Computed values

Crystal	Space group	Case	Theory	Remark	Result
zinc blende GaAs	F-43m	As_Ga-Be_Ga associate, charge -1, atom: As with 1 Be at 2.29 Å and 3 Ga at 2.45 Å, 2.3 Å from the defect	HSE06 ΔSCF on r²SCAN geometries	such values missed their lab check; one k-point can split like atoms by about 0.3 eV	As 3d core-level shift relative to the perfect crystal -0.44 eV
Al2O3/In0.5Ga0.5As(110) interface	-	As atom (bonded to 2 Ga at 2.44 to 2.47 Å and 1 In at 2.63 Å; 1.6 Å from the defect's centre; 0.6 Å into the In0.5Ga0.5As from the interface) at an As dangling bond (backed by two Ga and one In) with added F (charge -2; 1.7 Å into the In0.5Ga0.5As from the interface) in a stack	PBEsol ΔSCF on HSE06 geometries	atoms' shifts narrowly missed their lab check; one small model of the interface; the alloy is an ordered stand-in; the passivant doesn't stay bonded at the defect; the defect has rebonded away from its first site	As 3d core-level shift relative to the mean binding energy inside defect-free In0.5Ga0.5As -0.76 eV; initial-state As 3d CLS vs. the mean line of the defect-free In0.5Ga0.5As interior -0.91 eV; As 3d final-state shift vs. the average peak position in the interior of the pristine In0.5Ga0.5As 0.15 eV
cubic BAs	F-43m	Be on B's site next to Si on B's site, charge 0, atom: As with 2 B at 2.04 Å, 1 Be at 2.13 Å and 1 Si at 2.26 Å, 2.1 Å from the defect	r²SCAN ΔSCF	such values missed their lab check; one k-point can split like atoms by about 0.3 eV	As 3d core-level shift relative to the perfect crystal -0.37 eV; initial-state contribution to the As 3d core-level shift relative to the perfect crystal -0.38 eV; final-state term of the As 3d CLS (referenced to the defect-free bulk) 0.01 eV
Al2O3 on the As-terminated (001) face of GaAs	-	As atom (bonded to 2 Ga at 2.48 to 2.54 Å and 1 As at 2.48 Å; 0.0 Å from the defect's centre; 1.2 Å into the GaAs from the interface) at an As dangling bond (backed by two Ga and one As) (charge -1; 1.2 Å into the GaAs from the interface) in a stack	r²SCAN ΔSCF on HSE06 geometries	atoms' shifts narrowly missed their lab check; one small model of the interface	As 3d BE shift vs. the same atom without the defect -1.33 eV